With PBE+U, we obtain for RbAgFeO2 (Cccm) a net magnetization of 0.00 μ_B/atom.
Calculations on Mn2CuCoGe2 (P-6m2) (-0.8% uniaxial strain along [1-100]) with DFT (PBE) yield a net magnetization of 1.00 μ_B/atom.
With DFT (PBE), we obtain for cubic RuTiAl2 (Fm-3m) a net magnetization of 0.12 μ_B/atom.
Calculations on γ′-tetracobalt nitride with WC yield a net magnetization of 1.25 μ_B/atom.
With DFT (PBE), we obtain for orthorhombic Co3Ag3Sn2 (Pmm2) (under biaxial strain of -2% in the (100) plane) (remark: doubtful: the k-mesh, or the interpolation on it, may be too coarse) a net magnetization of 0.55 μ_B/atom.
Calculations on D022 VPd3 (+2.4% (001) biaxial strain, out-of-plane dimension fixed) with DFT (PBEsol) yield a net magnetization of 0.14 μ_B/atom.
Calculations on HfTi2TaO8 (Imm2) with WC yield a net magnetization of 0.08 μ_B/atom.
With DFT-LDA, we obtain for trigonal Ti2TaWCo8 (P3m1) a net magnetization of 0.17 μ_B/atom.
Calculations on tetragonal BaCrSb2 (I4/mmm) (at 4.5 GPa) with DFT (PBEsol) yield a net magnetization of 0.00 μ_B/atom.
With DFT-LDA, we obtain for hexagonal Fe2CoNi (P-6m2) a net magnetization of 1.29 μ_B/atom.
With DFT (PBEsol), we obtain for trigonal HfZrVS6 (P3m1) a net magnetization of 0.18 μ_B/atom.
With HSEsol, we obtain for SnReS3Se (P3m1) a net magnetization of 0.50 μ_B/atom.
With r2SCAN meta-GGA, we obtain for MnCd2Al (Fm-3m) a net magnetization of 0.99 μ_B/atom.
With DFT-LDA, we obtain for Heusler MnNi2Ge (Fm-3m) a net magnetization of 0.96 μ_B/atom.
Calculations on tetragonal Au4MnO4 (I-42m) (uniaxial strain ∥ [001]: -0.75%) with DFT (PBE) yield a net magnetization of 0.08 μ_B/atom.
Calculations on cubic LaNi2 (Fd-3m) (fixed ZrNi2 cell) with DFT-LDA yield a net magnetization of 0.00 μ_B/atom.